DFT results

Al5As2Bi3 [R3m] (on the lattice of Al5As2Sb3) was studied in PET-OMat-S (machine-learned potential), where its minimum optical phonon frequency ω$_{min}$ at the Γ point (imaginary modes negative) equals 26.74 cm⁻¹.

ThOHCl [R-3m] was studied in r²SCAN+D3(BJ), where its minimum optical phonon frequency ω$_{min}$ at the Γ point (imaginary modes negative) equals 66.17 cm⁻¹.

AuTiZr$_{2}$ [P4/mmm, no. 123] was studied in PBEsol, where its minimum optical phonon frequency ω$_{min}$ at the Γ point (imaginary modes negative) equals 91.22 cm⁻¹, its ab-plane electron-phonon resistivity at 300 K equals 48.83 uOhm cm, its c-axis ρ$_{e}$-ph at 300 K equals 111.5 uOhm cm, its EPC constant λ equals 0.696 and its average distance an electron travels between collisions at 300 K equals 2.840 nm.

Zn$_{2}$CuNb [P4/mmm, no. 123] was studied in PET-OMAD-S (machine-learned potential), where its minimum optical phonon frequency ω$_{min}$ at the Γ point (imaginary modes negative) equals 125.9 cm⁻¹.

Within HSE06, Sc$_{2}$S [P4/nmm, no. 129] (+1.5% biaxial strain in the (100) plane) is found to have a minimum optical phonon frequency ω$_{min}$ at the Γ point (imaginary modes negative) of 114.0 cm⁻¹.

In$_{4}$NAs$_{3}$ [Amm2, no. 38] (on the lattice of In4NP3) was studied in PBEsol, where its minimum optical phonon frequency ω$_{min}$ at the Γ point (imaginary modes negative) equals 18.47 cm⁻¹.

Within PBEsol, BiLi$_{2}$NaI$_{6}$ [R3, no. 146] (+3% biaxial strain in the (0001) plane) is found to have a minimum optical phonon frequency ω$_{min}$ at the Γ point (imaginary modes negative) of 36.36 cm⁻¹, a mean clamped-ion dielectric constant of 5.090, a n$_{avg}$ (long-wavelength limit, mean over directions) of 2.256 and an extraordinary minus ordinary refractive index of -0.017.

Within SevenNet-0+D3(BJ) (machine-learned potential), LaCsS$_{2}$ [R$\bar{3}$m, no. 166] is found to have a minimum optical phonon frequency ω$_{min}$ at the Γ point (imaginary modes negative) of 53.87 cm⁻¹.

Within MACE-MPA-0 (machine-learned potential), MgCaAsBr [P4/nmm, no. 129] is found to have a minimum optical phonon frequency ω$_{min}$ at the Γ point (imaginary modes negative) of -48.40 cm⁻¹.

barium hexafluorosilicate [R$\bar{3}$m, no. 166] was studied in PBEsol, where its minimum optical phonon frequency ω$_{min}$ at the Γ point (imaginary modes negative) equals 21.88 cm⁻¹, its mean clamped-ion dielectric constant equals 2.282, its n$_{avg}$ (long-wavelength limit, mean over directions) equals 1.511 and its extraordinary minus ordinary refractive index equals 0.030.

Rh$_{2}$HfLa [P4/mmm, no. 123] was studied in HSE06, where its minimum optical phonon frequency ω$_{min}$ at the Γ point (imaginary modes negative) equals 58.50 cm⁻¹.

Within HSE06, Nb5Zn [Cmmm] is found to have a minimum optical phonon frequency ω$_{min}$ at the Γ point (imaginary modes negative) of 105.7 cm⁻¹.

Within r²SCAN, barium gallate [P2$_{1}$, no. 4] is found to have a minimum optical phonon frequency ω$_{min}$ at the Γ point (imaginary modes negative) of 47.73 cm⁻¹, a mean clamped-ion dielectric constant of 3.221 and a n$_{avg}$ (long-wavelength limit, mean over directions) of 1.795.

Within r²SCAN+rVV10, Pb$_{2}$SrO$_{2}$Br$_{2}$ [C2/m, no. 12] is found to have a minimum optical phonon frequency ω$_{min}$ at the Γ point (imaginary modes negative) of 45.27 cm⁻¹.

V$_{2}$HfSrO$_{8}$ [C2/m, no. 12] was studied in vdW-DF2, where its minimum optical phonon frequency ω$_{min}$ at the Γ point (imaginary modes negative) equals 46.43 cm⁻¹.

MoK$_{2}$OBr$_{5}$ [I4mm, no. 107] was studied in r²SCAN, where its minimum optical phonon frequency ω$_{min}$ at the Γ point (imaginary modes negative) equals -33.68 cm⁻¹.

Within PBEsol, Au2AgGa [I4/mmm] (on the lattice of Pt2AgGa) is found to have a minimum optical phonon frequency ω$_{min}$ at the Γ point (imaginary modes negative) of 86.83 cm⁻¹.

Mg$_{3}$Se$_{2}$Te [Imm2, no. 44] was studied in PBEsol, where its minimum optical phonon frequency ω$_{min}$ at the Γ point (imaginary modes negative) equals 55.84 cm⁻¹.

Within PET-OMat-S (machine-learned potential), Ga5AlN6 [Cmmm] is found to have a minimum optical phonon frequency ω$_{min}$ at the Γ point (imaginary modes negative) of 150.5 cm⁻¹.

strontium hafnate [C2/m, no. 12] was studied in PBEsol, where its minimum optical phonon frequency ω$_{min}$ at the Γ point (imaginary modes negative) equals 91.65 cm⁻¹, its mean clamped-ion dielectric constant equals 3.956 and its n$_{avg}$ (long-wavelength limit, mean over directions) equals 1.989.

Hf3NbS8 [P-3m1] was studied in r²SCAN+rVV10, where its minimum optical phonon frequency ω$_{min}$ at the Γ point (imaginary modes negative) equals 66.54 cm⁻¹.

CuCa [Cmcm, no. 63] (on the lattice of SrCu) was studied in PBEsol, where its minimum optical phonon frequency ω$_{min}$ at the Γ point (imaginary modes negative) equals 100.5 cm⁻¹, its EPC constant λ equals 0.229 and its average distance an electron travels between collisions at 300 K equals 14.83 nm.

Within PBEsol, GaY$_{2}$Si$_{2}$ [Immm, no. 71] is found to have a minimum optical phonon frequency ω$_{min}$ at the Γ point (imaginary modes negative) of 114.0 cm⁻¹, an EPC constant λ of 0.397 and an average distance an electron travels between collisions at 300 K of 6.757 nm.

Within Stillinger-Weber (force field), ordered Cd$_{0.75}$Zn$_{0.25}$S$_{0.25}$Te$_{0.75}$ [R3m, no. 160] is found to have a minimum optical phonon frequency ω$_{min}$ at the Γ point (imaginary modes negative) of 37.90 cm⁻¹.